First-principles data

r2SCAN run on Rb₂TlCl₅ in I4mm finished: average electron effective mass = 0.63 m0
PBEsol run on CaSnN₂ in P4/nmm finished: average electron effective mass = 0.18 m0
PBEsol+U run on TlNiAlF₆ in P312, +1.2% isotropic strain within the (0001) plane finished: average electron effective mass = 4.01 m0
vdW-DF-C09 run on Ba₂CdO₃ in I4/mmm, cell parameters taken from Sr₂CdO₃ (remark: doubtful) finished: average electron effective mass = 0.54 m0
HLE17 run on Zr3TiO8 in I-42m, +1.6% biaxial strain in the (001) plane, other dimensions held finished: average electron effective mass = 3.24 m0
optPBE-vdW run on InAl₂B₂Sb₄P in Imm2 finished: average electron effective mass = 0.20 m0
r2SCAN run on Rb₂PbCl₄ in C2/m (remark: doubtful) finished: average electron effective mass = 0.81 m0
r²SCAN+D3(BJ) run on C₆H₄FNO₂ in P1, at 2 gigapascals finished: average electron effective mass = 2.09 m0
BEEF-vdW run on TlVF8 in Amm2, +1% uniaxial strain along [001] finished: average electron effective mass = 0.56 m0
r2SCAN run on KTlO in C2/m, +0.8% uniaxial deformation along [100] finished: average electron effective mass = 0.41 m0
r2SCAN run on Ag₂Se in Cmcm finished: average electron effective mass = 0.24 m0 [experiment: Ag2Se (P212121): electron mass = 0.12 m_e]
PBEsol run on Mg4Zr3TiO12 in P4/mmm, at 2 GPa finished: average electron effective mass = 0.27 m0
mBJ run on NaBaHgSb in F-43m finished: average electron effective mass = 0.24 m0
HSEsol run on Lu₃NbO₇ in Pnma (remark: doubtful) finished: average electron effective mass = 2.30 m0
r2SCAN run on PbHfS₃ in R3c, -1.6% isotropic strain within the (0001) plane finished: average electron effective mass = 0.41 m0
PBEsol run on YScAl2N4 in I-4m2 (remark: doubtful) finished: average electron effective mass = 0.35 m0
mBEEF run on Sr₂MgH₆ in P3̄m1, +1% uniaxial deformation along [112̄0] (remark: doubtful) finished: average electron effective mass = 0.45 m0
r2SCAN run on FrAgSnCl2F4 in C2 finished: average electron effective mass = 0.61 m0
LDA run on ordered ZrSnS₃.₅Se₀.₅ in P3m1 finished: average electron effective mass = 0.56 m0
HSE06 run on chalcopyrite ZnSiP₂ in I4̄2d, -0.8% isotropic strain within the (110) plane finished: average electron effective mass = 0.33 m0 [experiment: unstrained ZnSiP2 (I-42d): electron mass = 0.11 m_e (300 K, Hall effect)]
LDA run on AuAlS₂ in I4̄2d finished: average electron effective mass = 0.14 m0
PBEsol run on BeAg₂TiTe₄ in Ama2 finished: average electron effective mass = 0.64 m0
r2SCAN run on Mg₃SnSe₂Te₂ in R3m, +2.4% isotropic strain within the (112̄0) plane finished: average electron effective mass = 0.26 m0
r²SCAN+rVV10 run on CH₃SiNO in Pnma, cell parameters taken from CH₃GeNO finished: average electron effective mass = 1.01 m0